Simulation summary

Task: estimate the HSE06 result for Si substituting for P in In4N2PAs (P-42m) (1 in 4) (remark: doubtful: it includes the strain energy of another functional's geometry).
Answer: ΔE_sub 2.10 eV

Task: estimate the PBEsol result for a Cr_{Nb} center in Hf-Nb-Mo compound HfNb₂Mo (#123) (1 in 16).
Answer: ΔE_sub 0.60 eV

Task: estimate the PET-OMat-S (machine-learned potential) result for a Cu_{Si} center in terbium nickel silicide (TbNi₂Si₂) (#139) (1 in 10).
Answer: ΔE_sub 1.71 eV

Task: estimate the r²SCAN result for an As_{Al} center (next to 4 Al and 8 Ni) in Ni-Al compound Ni₅Al₃ (#65) (1 in 12).
Answer: ΔE_sub 1.19 eV

Q: What does HSE06 give for a Co_{Au} center in sodium aurate (NaAuO₂) (#63) (1 in 8) (remark: doubtful: it includes the strain energy of another functional's geometry)?
A: The ΔE_sub is -3.11 eV.

Task: estimate the rVV10 result for a Si_{Sb} center in SnSbTe₃ (#11) (1 in 8).
Answer: ΔE_sub 0.74 eV

Task: estimate the AM05 result for Ba substituting for Cs in Cs2KNiF6 (Fm-3m) (1 in 8) (remark: doubtful: it includes the strain energy of another functional's geometry).
Answer: ΔE_sub -3.69 eV

Q: What does PET-OMat-S (machine-learned potential) give for a Cd_{Al} center (4-fold site) in strontium platinum aluminum silicide (Sr₂Pt₄Al₃Si) (#21) (1 in 9)?
A: The ΔE_sub is 1.10 eV.

Task: estimate the vdW-DF2 result for a Lu_{Sc} center in scandium copper oxide (ScCu₂O₄) (#15) (1 in 4) (remark: doubtful: it includes the strain energy of another functional's geometry).
Answer: ΔE_sub -0.35 eV

Task: estimate the PBEsol result for a Ga_{Ge} center in A15 Cr₃Ge (1 in 8).
Answer: ΔE_sub 0.33 eV

Task: estimate the HSE06 result for a Cd_{In} center (13-fold site) in In-Ga-Sn compound In₈GaSn₆ (#148) (1 in 16).
Answer: ΔE_sub 0.05 eV

Task: estimate the r2SCAN+D3(BJ)-ATM result for a Tl_{Ga} center in chalcopyrite CGSe (1 in 8).
Answer: ΔE_sub 1.32 eV

Q: What does LDA give for O substituting for N in Ca3N (P63/mcm) (1 in 6) (remark: doubtful: it includes the strain energy of another functional's geometry)?
A: The ΔE_sub is -3.16 eV.

Task: estimate the r2SCAN+rVV10 result for a Ge_{P} center in cesium rubidium cadmium phosphide (CsRbCd₂P₂) (#164) (1 in 8).
Answer: ΔE_sub 1.55 eV

Task: estimate the LDA result for a Pd_{Cu} center (6-fold site) in copper iron antimonide (CuFeSb) (#166) (1 in 8) (remark: doubtful: it includes the strain energy of another functional's geometry).
Answer: ΔE_sub 0.03 eV

Task: estimate the SevenNet-0 (machine-learned potential) result for a C_{N} center (site 2 of 2) in zirconium indium nitride (Zr₄InN₃) (#194) (1 in 18).
Answer: ΔE_sub 1.15 eV

Q: What does PBEsol give for an Al_{Fe} center in pyrite-type iron difluoride (1 in 16)?
A: The ΔE_sub is -4.21 eV.

Q: What does PET-OMat-S (machine-learned potential) give for Br substituting for S (next to 3 Cd and 3 Pb) in Pb2CdS3 (P-3m1) (1 in 27)?
A: The ΔE_sub is -0.39 eV.

Q: What does r²SCAN give for an O_{N} center (next to 3 V and 3 Zr) in zirconium titanium vanadium nitride (Zr₂Ti₂VN₅) (#160) (1 in 20) (remark: doubtful: it includes the strain energy of another functional's geometry)?
A: The ΔE_sub is -2.00 eV.

Task: estimate the HSE06 result for a Bi_{Se} center (4-fold site) in calcium yttrium selenide (CaY₂Se₄) (#74) (1 in 32) (remark: doubtful: it includes the strain energy of another functional's geometry).
Answer: ΔE_sub 3.53 eV

Task: estimate the PET-OMat-S (machine-learned potential) result for a Ga_{In} center in zirconium indium nitride (Zr₄InN₂) (#63) (1 in 4).
Answer: ΔE_sub -0.94 eV

Q: What does MS-B86bl give for a Li_{Mg} center in Ba-Mg-Al compound BaMgAl₃ (#119) (1 in 9) (remark: doubtful: it includes the strain energy of another functional's geometry)?
A: The ΔE_sub is 0.16 eV.

Q: What does LDA give for a Sb_{Sn} center in molybdenum tin selenide (Mo₆SnSe₈) (#148) (1 in 4) (remark: doubtful: it includes the strain energy of another functional's geometry)?
A: The ΔE_sub is 0.61 eV.

Q: What does PBEsol give for a Cs_{Rb} center (site 1 of 2) in rubidium chloride (RbCl) (#160) (1 in 14)?
A: The ΔE_sub is -0.02 eV.

Task: estimate the MS-B86bl result for Au substituting for Ni (14-fold site) in Ni2Ge (P63/mmc) (1 in 24) (remark: doubtful: it includes the strain energy of another functional's geometry).
Answer: ΔE_sub 1.02 eV

Task: estimate the PBEsol result for a Zn_{Pd} center in La-Pd-Ag compound La₄PdAg₃ (#123) (1 in 4).
Answer: ΔE_sub 0.78 eV

Task: estimate the optB88-vdW result for Se substituting for P (site 2 of 4) in In4GaP4Sb (Cm) (1 in 12) (remark: doubtful: it includes the strain energy of another functional's geometry).
Answer: ΔE_sub 0.10 eV

Q: What does HSE06 give for W substituting for Ta in CuTa2O6 (Immm) (1 in 8) (remark: doubtful: it includes the strain energy of another functional's geometry)?
A: The ΔE_sub is 3.29 eV.

Task: estimate the LDA result for an As_{Ge} center (site 2 of 6) in PbSi₅Ge₆ (#156) (1 in 18) (remark: doubtful: it includes the strain energy of another functional's geometry).
Answer: ΔE_sub 0.06 eV

Q: What does r2SCAN+D4 give for Ga substituting for Hg (site 2 of 2) in Hg2SiS4 (I-4) (1 in 10)?
A: The ΔE_sub is -0.15 eV.

Q: What does r²SCAN give for a C_{N} center (site 1 of 2) in scandium hafnium nitride (ScHf₅N₆) (#12) (1 in 18) (remark: doubtful)?
A: The ΔE_sub is 1.15 eV.

Task: estimate the SevenNet-0 (machine-learned potential) result for In substituting for Nb in Sr2NbO4 (I4/mmm) (1 in 5).
Answer: ΔE_sub 1.93 eV